We ran r²SCAN+rVV10 on Si–La–B–O–N glass (27 at.% Si, 6.8 at.% La, 4.2 at.% B, 45.3 at.% O and 16.8 at.% N) (remark: a learned potential made the glass) and found that its mean Born charge (B) is 2.10 e, its mean Born charge (La) is 3.96 e, its mean Born charge (N) is -2.21 e, its mean Born charge (O) is -1.90 e and its mean Born charge (Si) is 3.23 e. We ran r²SCAN+rVV10 on amorphous Al57Si23Mg20 oxide (remark: a learned potential made the glass) and found that its mean Born charge (Al) is 2.72 e, its mean Born charge (Mg) is 2.05 e, its mean Born charge (O) is -1.76 e and its mean Born charge (Si) is 3.09 e. We ran r²SCAN+rVV10 on Hf–Ba–O glass (22.2 at.% Hf, 16.7 at.% Ba and 61.1 at.% O) (remark: a learned potential made the glass) and found that its mean Born charge (Ba) is 2.74 e, its mean Born charge (Hf) is 4.48 e and its mean Born charge (O) is -2.38 e. We ran r²SCAN+rVV10 on Hf–Al–Ti–O glass (23.7 at.% Hf, 6.2 at.% Al, 4.5 at.% Ti and 65.6 at.% O) (remark: a learned potential made the glass) and found that its mean Born charge (Al) is 3.11 e, its mean Born charge (Hf) is 4.96 e, its mean Born charge (O) is -2.40 e and its mean Born charge (Ti) is 4.75 e. When Si–Ba–O glass (24.8 at.% Si, 12.8 at.% Ba and 62.4 at.% O) is calculated with r²SCAN+rVV10 (remark: a learned potential made the glass), the mean Born charge (Ba) is 2.61 e, the mean Born charge (O) is -1.77 e and the mean Born charge (Si) is 3.12 e. When Ti–Si–O glass (29.3 at.% Ti, 4 at.% Si and 66.7 at.% O) is calculated with r²SCAN+rVV10 (remark: a learned potential made the glass), the mean Born charge (O) is -2.53 e, the mean Born charge (Si) is 4.19 e and the mean Born charge (Ti) is 5.18 e. We ran r²SCAN+rVV10 on GeTeSe glass (atomic ratio Ge:Te:Se = 26:18:56) (remark: a learned potential made the glass) and found that its mean Born charge (Ge) is 2.39 e, its mean Born charge (Se) is -1.15 e and its mean Born charge (Te) is 0.11 e. We ran r²SCAN+rVV10 on Al–Ba–B–O glass (23.7 at.% Al, 15.1 at.% Ba, 4.3 at.% B and 57 at.% O) (remark: a learned potential made the glass) and found that its mean Born charge (Al) is 2.54 e, its mean Born charge (B) is 2.10 e, its mean Born charge (Ba) is 2.60 e and its mean Born charge (O) is -1.90 e. When Nb–La–O glass (17.5 at.% Nb, 15.5 at.% La and 67 at.% O) is calculated with r²SCAN+rVV10 (remark: a learned potential made the glass), the mean Born charge (La) is 4.40 e, the mean Born charge (Nb) is 5.41 e and the mean Born charge (O) is -2.43 e. When Ti–Al–O glass (21.4 at.% Ti, 14.3 at.% Al and 64.3 at.% O) is calculated with r²SCAN+rVV10 (remark: a learned potential made the glass), the mean Born charge (Al) is 3.18 e, the mean Born charge (O) is -2.29 e and the mean Born charge (Ti) is 4.76 e.